1. monoclinic HfO2 (P21/c), Te on O's site, on the O site with 4 Hf neighbours at a mean 2.20 Å, net spin 1 μB at charge +5 and 0 μB at charge +4, in a metastable form at charge +4: HSE06 (remark: it has rearranged away from the named sites; one charge is never the lowest (negative U); an unsure charge correction) mass-weighted structural difference ΔQ = (Σ m_i ΔR_i²)^½ between charge states +5 and +4 3.37 amu^½ Å, largest single-atom relaxation between charge states +5 and +4 0.27 angstrom
2. beta-Si3N4 (P63/m, No. 176), antimony substituting for nitrogen, on the N site with 3 Si neighbours at a mean 1.74 Å, net spin 1 μB at charge -1 and 0 μB at charge -2, in a metastable form at charge -2: HISS (remark: it has rearranged away from the named sites; one charge is never the lowest (negative U)) mass-weighted structural difference ΔQ = (Σ m_i ΔR_i²)^½ between charge states -1 and -2 2.01 amu^½ Å, largest single-atom relaxation between charge states -1 and -2 0.19 angstrom